- tetragonal ZrTaRu₂ (P4/mmm, tetragonal): DFT-r2SCAN mean atomic volume 16.5 Å^3/atom
- KNa2TlBr4 (P2/m): PBEsol+D3(BJ) (remark: doubtful: it includes the strain energy of another functional's geometry) ΔE_f -1.61 eV per atom